When a surface Ta atom (bonded to 5 N, and to O of the adsorbate; 0.5 Å below the adsorbate-free surface's top heavy atom) beside reacted H2O (split into OH (on Ta) and H (on N)) on distorted cubic TaN(100) without adsorbates (at a coverage of 0.65/nm²) is calculated with r²SCAN ΔSCF on r²SCAN+rVV10 geometries (remark: its lab check passed, but had no case like this; the thin slab distorts; the surface is metastable, as it has a lower form; the slab is probably too thin, so it may be 0.4 eV off; other products may be lower), the ΔE_B(Ta 4f7/2) relative to the substrate line is 0.45 eV, the initial-state part of BE(Ta 4f7/2) − BE(substrate Ta 4f7/2) is 0.38 eV and the Ta 4f7/2 final-state shift vs. the substrate line is 0.07 eV.